hexagonal HgSnS2 in P-6m2
functional: optB88-vdW
ΔH_f: -0.2 eV/atom

Ga2NI in P3m1
functional: rVV10
ΔH_f: -0.1 eV/atom